Relaxed structures from a DFT study of an O vacancy near the interface of SiO2 on relaxed Si0.25Ge0.75(001)

They can include metastable forms and reference structures, such as a clean host or a free molecule. Learned potentials proposed many of the starting structures, and made any amorphous part.

A periodic cell (Ge140H8O143Si132, charge +2), relaxed in HSE06:
423
Lattice="11.2212 11.2212 0 -11.2212 11.2212 0 0.0683 0.5976 30.4881" pbc="T T T"
O -0.655 5.596 0.116
O -0.622 16.747 0.101
O -0.091 0.289 0.37
O 3.607 11.099 0.446
O -0.064 11.532 0.361
Ge 1.68 7.425 0.495
O -5.835 9.276 0.455
O 5.404 9.279 0.456
O -7.638 11.09 0.481
Ge -4.546 12.378 0.489
Ge 6.692 12.386 0.495
Ge 1.68 18.631 0.498
Si 4.808 4.845 0.706
Si -4.523 6.373 0.745
Si 4.812 16.034 0.734
Si -4.512 17.592 0.745
Si 0.974 1.456 0.785
Si -1.119 10.368 0.824
Si 0.994 12.693 0.818
Si -1.569 4.504 0.897
Si 10.084 10.35 0.854
Si -1.56 15.692 0.902
Si -5.33 8.362 1.724
Si 5.904 8.366 1.725
Si -8.466 11.59 1.832
Si 2.785 11.582 1.813
Ge 2.914 5.815 1.873
Ge 5.684 14.144 1.933
Ge -5.557 14.153 1.901
Ge 2.916 17.024 1.879
Ge 0.107 8.64 1.969
Ge -2.871 11.405 2.018
Ge 8.348 11.41 2.041
Ge 0.109 19.849 1.976
Ge -0.142 3.036 2.08
Ge -0.145 14.243 2.12
Ge -2.893 5.747 2.337
Ge -2.88 16.959 2.327
Ge 1.467 4.4 3.328
Ge -6.926 7.27 3.283
Ge 4.3 7.272 3.279
Ge -4.157 9.817 3.317
Ge 7.064 9.819 3.331
Ge -9.637 10.02 3.325
Ge 1.594 10.022 3.314
Ge -7.054 12.839 3.322
Ge 4.177 12.826 3.328
Ge 1.468 15.621 3.341
Ge -1.356 7.278 3.43
Ge -1.354 18.49 3.435
Ge -1.5 1.614 3.503
Ge -1.514 12.816 3.513
Ge -4.207 15.405 3.568
Ge 7.023 15.408 3.589
Ge 0.04 0.145 4.739
Ge -5.627 11.313 4.673
Ge 5.596 11.311 4.689
Ge 0.046 11.361 4.738
Si 2.834 3.012 4.764
Ge -5.646 5.754 4.781
Ge 0.039 5.784 4.773
Ge 5.579 5.753 4.774
Si -8.303 8.622 4.756
Si -2.741 8.616 4.835
Si 2.921 8.624 4.753
Si 8.483 8.611 4.838
Si 2.837 14.226 4.766
Ge 0.039 17.002 4.783
Si -2.771 2.943 4.992
Si -2.785 14.161 4.983
Ge 1.439 1.598 6.133
Ge -4.158 7.169 6.146
Ge 1.478 7.225 6.124
Si -6.983 9.983 6.148
Ge 1.439 12.817 6.134
Ge -4.157 18.387 6.146
Ge 1.478 18.445 6.129
Si -1.354 4.387 6.202
Si 4.185 4.376 6.164
Si -1.355 9.988 6.164
Si 4.237 9.98 6.155
Si 9.865 9.989 6.166
Ge -4.225 12.709 6.185
Ge 7.003 12.712 6.192
Si -1.36 15.601 6.196
Si 4.184 15.594 6.168
Ge -5.586 8.602 7.538
Ge 5.637 8.6 7.54
Ge -8.369 11.382 7.544
Ge 2.852 11.383 7.548
Ge -5.629 14.192 7.546
Ge 0.033 2.988 7.571
Ge -2.758 5.77 7.582
Ge 2.829 5.777 7.563
Ge 0.03 8.602 7.561
Ge -2.75 11.35 7.576
Ge 8.471 11.346 7.582
Ge 0.031 14.209 7.568
Ge 5.594 14.196 7.553
Ge -2.756 16.986 7.578
Ge 2.828 16.996 7.567
Ge 0.031 19.824 7.562
Ge -1.382 1.586 8.992
Ge 1.443 4.367 9.002
Ge -6.998 7.208 8.973
Ge -1.392 7.21 9.006
Ge 4.223 7.209 8.973
Ge -9.762 9.979 8.999
Ge -4.16 9.956 8.993
Ge 1.457 9.98 8.999
Ge 7.06 9.954 8.999
Ge -7.018 12.815 9.005
Ge -1.38 12.806 8.989
Ge 4.205 12.815 9.01
Ge -4.167 15.557 8.982
Ge 1.442 15.585 9.004
Ge 7.052 15.567 8.991
Ge -1.391 18.427 9.003
Ge -0.006 5.75 10.398
Si -8.364 8.59 10.396
Si -2.788 8.601 10.405
Si 2.857 8.594 10.395
Ge -5.578 11.389 10.392
Ge 0.03 11.39 10.412
Ge 5.645 11.39 10.397
Si -8.378 14.224 10.403
Si -2.748 14.198 10.386
Si 2.844 14.227 10.409
Si 8.466 14.197 10.387
Ge -5.607 16.986 10.369
Ge -0.004 16.972 10.401
Ge 5.609 16.996 10.386
Si -2.784 19.813 10.403
Ge 0.025 22.604 10.41
Si -6.979 9.976 11.744
Si -1.408 9.978 11.738
Si 4.24 9.978 11.745
Si -1.41 21.192 11.742
Si -1.41 4.346 11.769
Ge -4.194 7.204 11.788
Ge 1.445 7.168 11.753
Ge -9.77 12.846 11.795
Ge -4.136 12.824 11.783
Ge 1.461 12.842 11.804
Ge 7.081 12.829 11.794
Si -7.01 15.608 11.757
Si -1.398 15.558 11.777
Si 4.213 15.603 11.77
Ge -4.197 18.407 11.774
Ge 1.453 18.383 11.76
Ge -0.039 8.561 13.089
Ge -8.325 11.386 13.136
Ge -5.561 14.293 13.142
Ge -2.793 16.954 13.149
Ge -0.035 19.774 13.092
Ge -0.002 3.016 13.21
Ge -2.807 5.73 13.152
Ge 2.821 5.729 13.198
Ge -5.646 8.608 13.211
Ge 5.587 8.594 13.183
Ge -2.725 11.389 13.187
Ge 2.914 11.396 13.15
Ge 8.489 11.373 13.185
Ge 0.024 14.25 13.227
Ge 5.654 14.287 13.165
Ge 2.824 16.949 13.213
Ge 1.397 9.973 14.416
Ge 1.397 21.189 14.426
Ge -1.398 7.111 14.541
Ge -6.901 12.858 14.543
Ge 4.114 7.229 14.618
Ge -4.107 9.946 14.592
Ge 7.087 9.931 14.577
Ge -1.363 12.832 14.648
Ge 4.342 12.835 14.58
Ge 9.835 12.832 14.643
Ge -1.378 18.315 14.557
Ge 4.131 18.429 14.641
Ge 1.405 4.38 14.704
Ge 1.455 15.569 14.742
Ge -4.233 15.681 14.685
Ge 6.989 15.689 14.693
Si 2.654 8.623 15.933
Si -2.704 19.76 15.923
Si 2.661 19.833 15.932
Si -2.718 8.529 15.952
Ge -5.484 11.427 15.999
Ge 0.102 11.355 15.959
Ge 5.762 11.377 16.001
Si -8.382 14.097 15.995
Si 8.42 14.246 15.998
Si -2.766 14.281 16.004
Ge 0.094 22.581 15.954
Ge -0.012 5.839 16.136
Ge 5.562 5.961 16.109
Si 2.9 14.101 16.051
Ge 5.549 17.158 16.149
Ge 0.023 17.051 16.151
Ge -7.437 10.385 17.039
Ge 3.774 10.394 17.042
Si -0.908 9.519 17.1
Si -9.154 12.088 17.121
Si 2.055 12.103 17.133
Si -0.902 20.744 17.108
Si 0.821 7.848 17.253
Si -7.051 15.59 17.292
Si 0.83 19.069 17.273
Si -4.181 7.392 17.438
Si 7.064 7.4 17.403
Si -3.915 12.78 17.361
Si 7.211 12.782 17.355
Si 4.263 15.529 17.396
Ge -1.325 4.216 17.487
Ge -1.309 15.451 17.538
H -0.299 3.179 17.971
H -0.321 14.401 18.061
Si -5.816 13.815 18.204
O 8.402 12.141 18.327
O -3.517 6.254 18.38
O 6.469 8.56 18.426
O -2.789 12.146 18.358
O -3.48 17.534 18.402
O 3.268 5.022 18.52
O -4.718 8.557 18.482
H 3.964 10.036 18.515
H -7.216 10.073 18.517
Si 5.548 13.907 18.548
O 3.278 16.274 18.522
O -1.331 9.939 18.641
O -1.324 21.183 18.643
O -9.255 12.038 18.788
O 1.857 12.06 18.79
O 1.004 7.731 18.908
O 1.018 18.937 18.922
O 4.351 12.862 18.971
Si -2.358 5.509 19.216
O -6.781 13.029 19.228
Si -2.348 16.776 19.254
Si -2.185 11.061 19.411
Si 9.014 11.089 19.386
O 0.831 5.246 19.604
Si 2.292 4.617 19.75
O -1.319 6.648 19.743
Si 2.929 12.819 19.735
O 0.893 16.454 19.697
Si -8.315 12.858 19.801
Si 2.382 15.845 19.799
O -1.273 17.852 19.821
O 2.16 3.045 19.892
Si 6.671 9.15 19.909
O 2.271 14.265 19.932
O 6.226 14.395 19.934
Si 0.276 6.733 19.951
Si -4.556 9.162 19.975
O 7.726 10.346 20.047
Si 0.337 17.944 19.998
O -3.497 10.377 20.065
O -3.058 4.825 20.512
O -5.999 9.708 20.504
O 5.259 9.656 20.53
O -1.206 11.81 20.476
O 9.963 11.806 20.503
O -3.141 16.19 20.593
O 7.193 7.939 20.91
O -4.073 8.021 21.029
Si 6.721 15.487 20.994
O -5.757 16.652 20.988
O 5.599 16.647 21.052
O 2.884 5.126 21.157
O 3.875 7.53 21.216
O 3.225 12.177 21.173
O 2.997 16.367 21.182
O -8.1 12.247 21.253
O 4 18.737 21.276
O 0.616 7.132 21.472
O 0.669 18.413 21.502
Si -4.361 16.191 21.612
Si 4.092 6.006 21.673
Si -6.789 8.998 21.739
Si 4.436 8.953 21.732
Si 4.248 17.204 21.718
Si -0.6 11.43 21.939
Si 10.52 11.437 21.988
O -8.094 9.823 22.186
O -1.13 9.93 22.171
O -10.313 11.361 22.223
O 1.005 11.396 22.174
O -1.288 21.172 22.234
O 3.229 9.834 22.286
Si -8.704 11.307 22.411
Si 2.608 11.341 22.393
O 6.872 14.731 22.396
O -4.459 14.787 22.361
Si 6.997 7.889 22.498
Si -4.285 8.02 22.639
O 5.585 8.565 22.872
O -5.685 8.809 22.933
O -4.192 17.41 22.883
O -1.223 12.456 23.012
Si 0.455 6.865 23.052
O 9.907 12.458 23.064
Si 0.549 18.151 23.085
O -4.307 6.51 23.185
O 4.214 5.87 23.278
O 4.251 17.052 23.325
O -0.224 5.441 23.377
O -3.087 8.741 23.395
O -0.197 16.745 23.381
O -3.007 19.589 23.365
Si -1.551 9.143 23.505
Si -1.568 20.305 23.548
O -0.513 7.951 23.721
O 1.9 6.959 23.761
O -8.161 11.82 23.845
O 3.107 11.897 23.821
O 1.971 18.206 23.808
O -0.381 19.269 23.771
Si -4.663 14.191 23.873
Si 6.571 14.294 23.913
O -6.015 13.357 24.008
O 5.198 13.468 24.044
O -3.463 13.196 24.219
Si -1.848 13.162 24.311
O -1.365 14.682 24.309
Si 9.321 13.162 24.395
O 7.717 13.255 24.361
O -1.316 3.418 24.458
Si 3.175 6.302 24.471
Si 3.244 17.512 24.504
Si -1.047 16.203 24.635
Si -4.024 17.041 24.622
Si -1.078 4.977 24.673
Si -4.044 5.932 24.68
O -2.449 5.806 24.847
O 9.488 9.977 24.842
O -1.493 10.085 24.773
O -4.654 15.572 24.767
O 6.55 15.66 24.797
O -2.447 17.032 24.788
Si -7.143 12.558 24.868
Si 4.104 12.624 24.875
O 2.822 4.999 25.326
O 6.459 7.01 25.392
O 3.884 7.405 25.404
O 2.816 16.221 25.352
O 3.954 18.593 25.459
O -4.677 6.998 25.731
O 9.742 12.364 25.734
O -1.421 12.454 25.695
O -7.985 13.673 25.651
O 3.216 13.665 25.714
O 4.797 11.596 25.932
O -0.225 5.2 26.015
Si 10.13 10.83 26.028
Si -0.968 10.929 26.001
O -6.461 11.566 25.955
O -0.256 16.357 26.011
O 0.645 10.834 26.105
O 0.525 21.903 26.09
Si 5.198 7.613 26.317
Si 3.235 3.868 26.397
Si 3.243 15.102 26.426
Si -6.017 7.589 26.463
O 5.257 9.165 26.759
O -6.013 9.155 26.881
O -6.555 15.422 27.06
O 4.677 15.419 27.084
Si -6.746 10.567 27.221
Si 4.542 10.582 27.184
O -1.607 10.315 27.349
O -8.359 10.423 27.31
O 2.936 10.424 27.329
O 9.517 10.243 27.398
Si -9.851 10.993 27.449
Si 1.464 11.037 27.492
O 2.193 3.806 27.595
Si -0.476 5.09 27.601
O 5.17 6.706 27.64
O 2.207 15.079 27.636
Si -0.476 16.285 27.608
O -9.947 12.579 27.698
O 1.393 12.604 27.828
O 5.025 17.933 27.806
O -1.984 16.779 27.948
O -1.975 5.594 27.957
O -0.276 3.553 28.115
O -0.253 14.762 28.142
Si -5.933 16.398 28.181
Si 5.26 16.385 28.234
Si 1.162 2.827 28.338
O 0.606 6.076 28.303
O -4.39 15.942 28.326
O 6.821 15.985 28.344
O 0.589 17.312 28.267
Si 1.21 14.089 28.403
O 0.674 10.229 28.648
O 5.066 11.115 28.637
Si -0.885 9.755 28.684
O -6.244 11.15 28.66
Si -0.94 20.946 28.725
O 0.609 21.451 28.655
O -0.841 8.158 28.836
O -0.874 19.351 28.888
Si -3.133 5.44 29.073
Si -3.133 16.625 29.077
Si 0.194 7.086 29.506
Si 0.195 18.284 29.51
O 4.544 5.088 29.605
O -3.678 6.832 29.748
H -3.8 13.522 29.723
H 7.451 13.543 29.743
O 4.54 16.188 29.665
O -3.688 18.018 29.735
O 1.558 2.754 29.892
O -1.688 10.383 29.926
O 9.489 10.353 29.972
O 1.574 14.07 29.965
O -2.533 4.484 30.253
Si -6.131 11.316 30.296
Si 5.125 11.315 30.278
O -2.533 15.675 30.258
H 2.755 9.039 30.443
H 2.744 20.249 30.435

A periodic cell (Ge140H8O143Si132, charge +1, net moment 1 μB), relaxed in HSE06:
423
Lattice="11.2212 11.2212 0 -11.2212 11.2212 0 0.0683 0.5976 30.4881" pbc="T T T"
O -0.658 5.601 0.112
O -0.618 16.737 0.095
O -0.094 0.289 0.368
O 3.606 11.103 0.437
O -0.063 11.537 0.354
Ge 1.68 7.427 0.495
O -5.837 9.276 0.452
O 5.402 9.281 0.451
O -7.642 11.091 0.478
Ge -4.548 12.378 0.486
Ge 6.693 12.387 0.492
Ge 1.678 18.63 0.497
Si 4.806 4.846 0.702
Si -4.523 6.375 0.746
Si 4.812 16.036 0.734
Si -4.513 17.594 0.742
Si 0.972 1.456 0.782
Si -1.118 10.372 0.818
Si 0.993 12.699 0.816
Si -1.57 4.507 0.896
Si 10.081 10.35 0.854
Si -1.562 15.69 0.899
Si -5.332 8.365 1.723
Si 5.903 8.368 1.722
Si -8.468 11.591 1.831
Si 2.786 11.584 1.807
Ge 2.914 5.815 1.872
Ge 5.684 14.145 1.931
Ge -5.559 14.154 1.898
Ge 2.916 17.024 1.88
Ge 0.106 8.644 1.966
Ge -2.871 11.405 2.015
Ge 8.347 11.411 2.042
Ge 0.108 19.849 1.976
Ge -0.142 3.038 2.078
Ge -0.149 14.243 2.123
Ge -2.893 5.749 2.337
Ge -2.88 16.96 2.324
Ge 1.467 4.4 3.327
Ge -6.926 7.27 3.283
Ge 4.301 7.273 3.278
Ge -4.158 9.818 3.316
Ge 7.062 9.818 3.33
Ge -9.637 10.02 3.324
Ge 1.595 10.025 3.311
Ge -7.055 12.838 3.32
Ge 4.177 12.825 3.326
Ge 1.467 15.621 3.342
Ge -1.355 7.279 3.429
Ge -1.354 18.489 3.435
Ge -1.5 1.615 3.503
Ge -1.515 12.814 3.514
Ge -4.207 15.405 3.565
Ge 7.024 15.409 3.588
Ge 0.041 0.146 4.74
Ge -5.626 11.314 4.673
Ge 5.596 11.31 4.689
Ge 0.046 11.36 4.739
Si 2.835 3.012 4.764
Ge -5.645 5.754 4.782
Ge 0.04 5.785 4.773
Ge 5.579 5.753 4.774
Si -8.303 8.623 4.757
Si -2.74 8.616 4.835
Si 2.92 8.625 4.751
Si 8.483 8.611 4.838
Si 2.838 14.225 4.766
Ge 0.039 17.002 4.785
Si -2.771 2.944 4.992
Si -2.787 14.161 4.983
Ge 1.441 1.598 6.135
Ge -4.156 7.169 6.148
Ge 1.48 7.225 6.125
Si -6.982 9.982 6.149
Ge 1.44 12.816 6.136
Ge -4.157 18.386 6.147
Ge 1.479 18.446 6.131
Si -1.353 4.387 6.203
Si 4.186 4.376 6.164
Si -1.354 9.986 6.166
Si 4.237 9.979 6.155
Si 9.866 9.988 6.166
Ge -4.225 12.709 6.187
Ge 7.005 12.711 6.191
Si -1.361 15.6 6.197
Si 4.185 15.593 6.168
Ge -5.584 8.603 7.54
Ge 5.636 8.598 7.542
Ge -8.366 11.382 7.547
Ge -5.629 14.192 7.55
Ge 0.036 2.989 7.573
Ge -2.755 5.769 7.584
Ge 2.832 5.777 7.565
Ge 0.031 8.601 7.563
Ge -2.749 11.349 7.578
Ge 8.474 11.347 7.583
Ge 2.852 11.38 7.551
Ge 0.03 14.208 7.57
Ge 5.596 14.192 7.554
Ge -2.756 16.985 7.581
Ge 2.831 16.995 7.568
Ge 0.032 19.825 7.564
Ge -1.376 1.584 8.995
Ge 1.448 4.365 9.005
Ge -6.995 7.207 8.976
Ge -1.389 7.207 9.01
Ge 4.226 7.205 8.978
Ge -9.76 9.979 9.002
Ge -4.159 9.956 8.997
Ge 1.458 9.976 9.004
Ge 7.062 9.954 8.998
Ge -7.015 12.813 9.011
Ge -1.38 12.805 8.994
Ge 4.205 12.812 9.013
Ge -4.166 15.556 8.987
Ge 1.443 15.585 9.004
Ge 7.056 15.562 8.992
Ge -1.39 18.426 9.004
Si -2.747 2.975 10.391
Ge 0 5.748 10.403
Si -8.36 8.592 10.399
Si -2.787 8.597 10.407
Si 2.859 8.588 10.399
Ge -5.574 11.389 10.399
Ge 0.027 11.386 10.416
Ge 5.647 11.387 10.4
Si -8.374 14.224 10.41
Si -2.75 14.195 10.392
Si 2.841 14.223 10.41
Ge -5.605 16.983 10.377
Ge -0.001 16.97 10.402
Ge 5.613 16.99 10.383
Si -2.784 19.814 10.403
Ge 0.034 22.607 10.417
Si -1.412 9.977 11.744
Si 4.243 9.973 11.748
Si -1.407 21.192 11.739
Si -1.396 4.338 11.778
Ge -4.194 7.196 11.784
Ge 1.454 7.16 11.763
Si -6.975 9.977 11.751
Ge -9.757 12.842 11.807
Ge -4.136 12.825 11.796
Ge 1.455 12.842 11.809
Ge 7.085 12.827 11.793
Si -7.003 15.6 11.769
Si -1.398 15.56 11.777
Si 4.211 15.601 11.768
Ge -4.192 18.41 11.775
Ge 1.454 18.384 11.759
Ge -2.799 5.727 13.148
Ge -0.039 8.556 13.089
Ge 2.912 11.393 13.148
Ge -2.794 16.953 13.149
Ge -0.031 19.779 13.092
Ge 0.022 3.02 13.227
Ge 2.83 5.72 13.212
Ge -5.636 8.6 13.204
Ge 5.585 8.586 13.191
Ge -8.3 11.398 13.155
Ge -2.733 11.376 13.198
Ge 8.494 11.374 13.185
Ge 0.009 14.243 13.233
Ge -5.563 14.285 13.166
Ge 5.654 14.287 13.162
Ge 2.821 16.945 13.212
Ge 1.397 9.97 14.415
Ge 1.404 21.195 14.421
Ge -1.387 7.099 14.545
Ge 4.127 7.211 14.636
Ge -4.13 9.941 14.603
Ge 7.091 9.932 14.574
Ge -6.872 12.84 14.591
Ge 4.34 12.835 14.576
Ge 9.847 12.828 14.642
Ge -1.377 18.319 14.551
Ge 4.127 18.431 14.632
Ge 1.452 4.351 14.738
Ge -1.388 12.836 14.66
Ge 1.444 15.57 14.739
Ge -4.22 15.691 14.685
Ge 6.993 15.689 14.686
Si -2.716 8.523 15.937
Si 2.654 8.617 15.929
Ge 0.094 11.355 15.948
Si -2.701 19.762 15.922
Si 2.662 19.838 15.928
Ge -5.453 11.405 16.033
Ge 5.761 11.378 15.995
Si 2.893 14.102 16.043
Si 8.426 14.246 15.989
Si -2.807 14.265 16.021
Ge 0.11 22.584 15.956
Ge 0.01 5.83 16.129
Ge 5.562 5.932 16.133
Si -8.32 14.101 16.056
Ge 5.55 17.162 16.137
Ge 0.011 17.051 16.153
Ge -7.43 10.382 17.04
Ge 3.771 10.394 17.032
Si -0.915 9.521 17.092
Si -9.143 12.092 17.132
Si 2.048 12.101 17.122
Si -0.899 20.749 17.101
Si 0.818 7.85 17.251
Si 7.213 12.787 17.346
Si 0.831 19.069 17.262
Si -4.175 7.393 17.43
Si 7.059 7.399 17.39
Si -4.014 12.829 17.408
Si -6.959 15.545 17.392
Si 4.263 15.531 17.381
Ge -1.318 4.217 17.478
Ge -1.33 15.445 17.526
H -0.305 3.173 17.971
H -0.329 14.41 18.056
O 8.401 12.147 18.322
O -2.8 12.171 18.326
O -3.523 6.25 18.377
O 6.46 8.565 18.413
O -3.47 17.557 18.404
O 3.257 5.085 18.495
O -4.714 8.555 18.474
H -7.239 10.034 18.513
H 3.961 10.043 18.507
Si 5.546 13.912 18.535
O 3.287 16.28 18.513
O -1.345 9.958 18.625
Si -5.657 14.003 18.603
O -1.327 21.186 18.637
O -9.289 12.023 18.794
O 1.858 12.058 18.783
O 0.998 7.734 18.907
O 1.025 18.939 18.914
O 4.354 12.86 18.96
Si -2.357 5.506 19.205
O -6.803 12.952 19.177
Si -2.348 16.781 19.248
Si -2.205 11.095 19.375
Si 9.008 11.09 19.377
O 0.827 5.242 19.596
Si 2.302 4.629 19.716
O -1.322 6.646 19.739
Si 2.932 12.821 19.721
O 0.903 16.457 19.693
O 2.186 3.055 19.833
Si -8.304 12.853 19.769
Si 2.39 15.848 19.787
O -1.265 17.853 19.816
Si 0.275 6.726 19.942
Si 6.663 9.153 19.895
O 2.275 14.268 19.916
O 6.205 14.409 19.928
Si -4.557 9.178 19.959
O -3.505 10.397 20.046
O 7.715 10.352 20.034
Si 0.343 17.946 19.988
O -3.057 4.819 20.503
O -6.004 9.714 20.49
O 5.249 9.655 20.52
O -1.217 11.821 20.458
O 9.95 11.808 20.503
O -3.132 16.215 20.602
O 7.19 7.949 20.902
O -4.072 8.043 21.024
Si 6.719 15.495 20.983
O -5.767 16.705 20.984
O 2.875 5.123 21.143
O 5.61 16.668 21.054
O 3.833 7.546 21.215
O 3.226 12.188 21.165
O 3.01 16.36 21.174
O -8.145 12.279 21.253
O 3.987 18.745 21.263
O 0.614 7.121 21.467
O 0.677 18.412 21.495
Si -4.381 16.19 21.58
Si 4.069 6.02 21.661
Si -6.801 9.009 21.72
Si 4.422 8.959 21.723
Si 4.248 17.216 21.707
Si -0.608 11.436 21.915
Si 10.503 11.437 21.986
O -8.105 9.836 22.165
O -1.123 9.932 22.156
O -10.336 11.35 22.239
O 0.999 11.413 22.155
O -1.316 21.175 22.232
O 3.226 9.851 22.285
O -4.489 14.793 22.343
Si -8.722 11.319 22.398
Si 2.6 11.355 22.382
O 6.866 14.736 22.387
Si 6.984 7.884 22.486
Si -4.293 8.047 22.63
O 5.57 8.561 22.859
O -5.704 8.817 22.921
O -4.205 17.409 22.874
Si 0.437 6.855 23.043
O -1.233 12.453 23
O 9.885 12.458 23.064
Si 0.542 18.152 23.075
O -4.296 6.537 23.183
O 4.185 5.883 23.269
O 4.249 17.07 23.316
O -0.23 5.425 23.372
O -3.11 8.793 23.391
O -0.203 16.746 23.372
O -3.025 19.586 23.364
Si -1.56 9.15 23.486
Si -1.586 20.299 23.54
O -0.561 7.925 23.693
O 1.869 6.968 23.777
O -8.174 11.816 23.841
O 3.093 11.914 23.813
O 1.96 18.208 23.811
O -0.394 19.267 23.756
Si -4.679 14.196 23.852
Si 6.561 14.307 23.904
O -6.024 13.353 24
O 5.189 13.476 24.038
O -3.472 13.209 24.196
Si -1.858 13.162 24.293
O -1.359 14.677 24.304
Si 9.31 13.16 24.398
O 7.707 13.275 24.366
O -1.308 3.407 24.48
Si 3.156 6.311 24.466
Si 3.24 17.519 24.497
Si -1.056 16.203 24.625
Si -4.037 17.04 24.6
Si -1.081 4.971 24.673
Si -4.049 5.943 24.671
O -2.457 5.792 24.848
O 9.477 9.962 24.844
O -1.462 10.075 24.764
O -4.671 15.573 24.754
O 6.529 15.677 24.782
O -2.46 17.023 24.779
Si -7.156 12.558 24.856
Si 4.096 12.63 24.867
O 2.814 5.007 25.327
O 2.821 16.222 25.343
O 6.448 7.007 25.383
O 3.872 7.412 25.4
O 3.948 18.596 25.458
O -7.993 13.678 25.641
O -4.68 7.007 25.729
O -1.443 12.449 25.68
O 9.718 12.351 25.734
O 3.216 13.667 25.718
O 4.792 11.597 25.92
O -0.227 5.211 26.013
Si 10.116 10.82 26.026
Si -0.966 10.934 25.991
O -6.475 11.571 25.951
O -0.266 16.363 26.002
O 0.647 10.861 26.103
O 0.512 21.9 26.089
Si 5.191 7.613 26.306
Si 3.23 3.871 26.39
Si 3.244 15.108 26.422
Si -6.022 7.594 26.459
O 5.253 9.166 26.751
O -6.021 9.16 26.878
O -6.56 15.421 27.057
O 4.678 15.424 27.082
Si -6.755 10.572 27.216
Si 4.541 10.584 27.175
O -1.604 10.316 27.338
O -8.369 10.424 27.308
O 2.935 10.43 27.325
O 9.507 10.234 27.399
Si -9.861 10.993 27.444
Si 1.466 11.05 27.491
O 2.19 3.804 27.591
Si -0.476 5.096 27.598
O 5.163 6.708 27.632
O 2.209 15.09 27.634
Si -0.481 16.29 27.598
O -9.958 12.579 27.692
O 1.404 12.614 27.839
O 5.023 17.938 27.803
O -1.988 16.781 27.945
O -1.975 5.601 27.957
O -0.28 3.558 28.11
O -0.251 14.768 28.134
Si -5.938 16.401 28.174
Si 5.26 16.391 28.232
Si 1.156 2.828 28.333
O 0.607 6.078 28.302
O -4.394 15.945 28.322
O 6.822 15.99 28.341
O 0.585 17.318 28.257
Si 1.212 14.102 28.404
O 0.675 10.236 28.642
O 5.067 11.117 28.628
Si -0.883 9.76 28.676
O -6.251 11.152 28.656
Si -0.947 20.944 28.726
O 0.601 21.451 28.653
O -0.838 8.163 28.832
O -0.88 19.35 28.895
Si -3.133 5.445 29.072
Si -3.137 16.626 29.073
Si 0.194 7.09 29.505
Si 0.194 18.283 29.508
O 4.541 5.092 29.601
O -3.679 6.836 29.747
H -3.804 13.52 29.719
H 7.453 13.543 29.741
O 4.541 16.192 29.662
O -3.69 18.02 29.732
O 1.553 2.752 29.887
O -1.687 10.389 29.917
O 9.484 10.356 29.972
O 1.569 14.087 29.967
O -2.533 4.487 30.251
Si -6.135 11.317 30.293
Si 5.124 11.316 30.271
O -2.537 15.676 30.254
H 2.754 9.039 30.44
H 2.741 20.247 30.43
